DFT results

Na$_{2}$ZnO$_{2}$ (P2$_{1}$/c, monoclinic) / G0W0 from r²SCAN (with r²SCAN's spin-orbit coupling added) / calculated least direct gap by G0W0 with spin-orbit coupling 3.98 eV / calculated excess of the least direct gap over the band gap by G0W0 with spin-orbit coupling 0.00 eV
BeAl$_{2}$GeN$_{4}$ (I$\bar{4}$, tetragonal) / G0W0 from r²SCAN (with r²SCAN's spin-orbit coupling added) / calculated least direct gap by G0W0 with spin-orbit coupling 5.16 eV / calculated excess of the least direct gap over the band gap by G0W0 with spin-orbit coupling 0.00 eV